DFT results

| crystal | symmetry | case | theory | remark | surface energy [J/m^2] |
|---|---|---|---|---|---|
| (010)-oriented Au3 In2 Sn1 surface | P2₁/m | 3.8 Å slab | HSE03 | doubtful: it includes the strain energy of another functional's geometry | 0.52 |